Simulation summary

optB88-vdW//r²SCAN+rVV10 gives MoF6 adsorbed on a full inhibitor layer of butylphosphonic acid (bound by BuPO3H2 → PC4H10O3* + ½ H2; 5.6 per nm²) on bare TiN(100) slab (slab cell with a surface area of 1.78 nm²) (remark: not checked against measurements; the adsorbed precursor is ionized, so this holds only at about one per cell) a molecular adsorption energy (negative if bound) of -1.16 eV.

PBEsol ΔSCF on r²SCAN geometries predicts that an O atom (bonded to 3 Hf at 2.07 to 2.23 Å and 1 La at 2.30 Å; bonded to the added La; 4.8 Å into the monoclinic HfO2(010) from the electrode's outer plane) at La on Hf's site (3.0 Å into the monoclinic HfO2(010) from the electrode's outer plane) in a stack of (010)-oriented monoclinic HfO2 between two (001)-oriented TiN electrodes with O added at an areal density of 7.5 nm⁻² (remark: atoms' shifts narrowly missed their lab check; one small model of the interface; includes a wider rearrangement of the stack) has an O 1s core-level shift relative to the same atom in the defect-free structure of -0.85 eV, an initial-state term of ΔEB(O 1s) relative to the same atom in the defect-free model of -0.74 eV and a ΔEB^final(O 1s), screening term only, vs. the same atom without the defect of -0.11 eV.